- pristine aluminum (111) substrate, N atom (in NH2; bonded to 2 H, and to 2 Al of the surface; one of 2 alike) of the adsorbed product of the step N2H4 → NH2* + NH2* (N2H4 dissociates at its N-N bond), coverage 0.91 per nm²: r²SCAN ΔSCF on r²SCAN+rVV10 geometries (remark: not checked against measurements; the product may have lower forms) E_B(N 1s) + Φ(adsorbate-free surface) − E_B(N 1s, N bonded to 2 H and N in N2H4 gas) -3.02 eV, N 1s core-level shift in the initial-state approximation (referenced to N bonded to 2 H and N in gas-phase N2H4, with the pre-adsorption work function added) 0.69 eV, N 1s binding-energy shift due to final-state screening (relative to N with bonds to 2 H and N in N2H4 vapour, after adding the adsorbate-free surface's work function) -3.71 eV
- W substituting on the Al site at the (211) twin interface in the θ phase CuAl2, one solute atom per 0.74 nm²: DFT-PBEsol (remark: not checked against measurements) Rice-Wang change in cleavage work per impurity atom (negative when embrittling), impurity left in place on cleavage 1.64 eV
- a-InGaZnO (In:Ga:Zn = 3:1:1), O atom (bonded to 1 In and 3 Zn at 2.01 to 2.13 Å), defect-free, quenched sample 8: DFT-r2SCAN (remark: such values missed their lab check; a learned potential made the glass) electric quadrupole coupling constant C_Q of the O-17 nucleus 3.66 MHz, electric field gradient asymmetry parameter 0.10
- tetragonal NbAl3 (I4/mmm, tetragonal), tin diffusion via vacancies, on Al's site, paired with a vacancy of Al: PBEsol on r²SCAN geometries (remark: not checked against measurements) vacancy–solute binding energy, positive for attraction 0.41 eV
- reaction Rh(EtCp)(CO)2* → Rh(cyclo[C(CHCH3)CHCHCHCH])(CO)2* + H* on Rh(111) precovered with 10.2 H per nm², 1.57 nm² cell: harmonic transition-state theory on r²SCAN+rVV10//rev-vdW-DF2 (remark: the same calculation in rev-vdW-DF2 missed its lab check on clean surfaces' barriers; the slab's lower magnetic state isn't used; may be too fast, as any rise to the separated fragments isn't counted) log10 k_f(200 °C) in s⁻¹ 8.8, log10 k_f(300 °C) in s⁻¹ 9.5, log10 k_f(400 °C) in s⁻¹ 10.0, log10 of the reactive sticking probability at 300 °C, assuming no blocking by the layer 0.0
- polar Pca2₁ HfO2 with cation-site fractions of 6.25% Y and 6.25% Ta, (001) film at +2% biaxial strain, one quasi-random Hf28Y2Ta2O64 cell, uniform polarization reversal with the polar and spacer layers swapping roles: DFT-r2SCAN (remark: the same calculation in r2SCAN+rVV10 missed its lab check; real films switch at far lower fields) intrinsic coercive field for forward switching, from the steepest slope of the energy path 22.5 MV/cm, intrinsic coercive field from the maximum slope of the switching path, backward 25.9 MV/cm
- the gas-phase silylation NbI5 + SiHCl3 → Nb(SiCl3)I4 + HI: ωB97M-V//ωB97X-D3(BJ) (remark: not checked against measurements) ΔH‡(298 K) relative to separated reactants on the singlet surface 101.0 kJ mol⁻¹
- aqueous etch step in which H2O cleaves the Ge-Ge bond of GeH(GeH3)2-GeH3 (cluster model of Ge) with assistance from NH3, 3 further explicit waters, etchant at 1 mol/L, direct path with no adduct: ωB97M-V/C-PCM//B3LYP-D4 (remark: this method missed its lab check; the change with temperature is unreliable; ωB97M-V's barriers for Ge and SiGe are far above those from measured etch rates) log10 of the Eyring rate constant per bond (s⁻¹) at 80 °C and 1 M etchant -10.8
- cubic Mo3Si (Pm-3n, cubic), Cl_{i} diffusion, under 1 bar of Cl2, as if the solution stayed dilute and no compound formed: r²SCAN + harmonic transition-state theory (remark: not checked against measurements; one hop wasn't confirmed by a DFT saddle, so a barrier may be higher) base-10 logarithm of the permeability in atoms per meter per second at 100 °C -90.1, base-10 logarithm of the permeability in atoms per meter per second at 400 °C -42.2, base-10 logarithm of the permeability in atoms per meter per second at 800 °C -20.0
- associated product pair Ni(acac)Cl + SiCl3OC(CH3)(CHC(CH3)(O)) of the gas-phase ligand exchange between Ni(acac)2 and SiCl4, triplet; acac: acetylacetonate: PW6B95-D3(BJ)//ωB97X-D3(BJ) (remark: not checked against measurements; a ground state's spin is unsure) enthalpy change from the free reactants at 298 K -37.4 kJ mol⁻¹
- Ge(100)-(2×1):H,OH with one of each on every dimer and all OH along the same edge of the row, F atom (in F5W; bonded to W) of the adsorbed product of the step O-H* + WF6 → O-WF5* + HF, coverage 0.78 per nm²: HSE06 ΔSCF on r²SCAN+rVV10 geometries (remark: not checked against measurements; the product may have lower forms; less sure, as electrons probably drifted into a level that the hole pulls down) F 1s XPS chemical shift referenced to the F atom bonded to W in the free WF6 molecule -3.83 eV
- subsurface O interstitial at the Al-terminated Al3Ta(110) surface, 1.4 O atoms/nm², most stable site 2.15 to 5 Å deep: rev-vdW-DF2 vibrational wavenumber of O in the frozen host (lowest of its three modes) 227 cm⁻¹, wavenumber ν̃ of the second highest of three localised oxygen vibrations in a static lattice 262 cm⁻¹, highest of three vibrational eigenfrequencies with only the O atom free to move 470 cm⁻¹
- ordered Hf0.5Zr0.5O2 (Pc, monoclinic), N_{O}, on the O site with 2 Hf + 2 Zr neighbours at a mean 2.19 Å, net spin 0 μB at charge +5 and 1 μB at charge +4, in a metastable form at charge +5: DFT-r2SCAN (remark: it has rearranged away from the named sites; one charge is never the lowest (negative U); an unsure charge correction; one charge would lose its carrier to a band; a lower structure may be missing; the host also self-traps holes; such barriers missed their lab check, and real ones can be far lower) ΔE_b for hole capture, q = +4 (classical, from potential energy curves along the configuration coordinate) 0.47 eV
- product complex of the gas-phase ligand exchange Ir(Me-amd)(CO)2 + AlH3 → IrH(CO)2 + AlH2(Me-amd), singlet; Me-amd: N,N'-dimethylacetamidinate: ωB97X-D3(BJ) iridium–nitrogen distance for the bond that the reaction cleaves 2.07 Å, Mayer bond order of the Ir–N bond broken in the reaction 0.50, aluminum–hydrogen distance for the bond that the reaction cleaves 2.48 Å, Mayer bond order of the Al–H bond broken in the reaction 0.09, separation of the iridium and hydrogen atoms between which the reaction forms a bond 1.63 Å, MBO(Ir–H) for the bond formed during the reaction 0.80
- amorphous HfO2 slab bearing 6.7 OH per square nanometer of surface, band of the antisymmetric Hf-O stretch of O bonded to two Hf (one mode per cell) at the reacting site before the step O-HfCl3* + H2O → O-HfCl2(OH)* + HCl (earlier: HfCl4 binds at O-H and loses Cl as HCl), 1.2 nm² cell: rev-vdW-DF2 (remark: such values missed their lab check in r2SCAN+rVV10; one small patch, and a learned potential made the glass) harmonic wavenumber 782 cm⁻¹
- KTaO3 perovskite, (111) film at -2% biaxial strain, space group R-3m: DD-PBE0 on r²SCAN+rVV10 geometries (remark: not checked against measurements) calculated band gap E_g 3.78 eV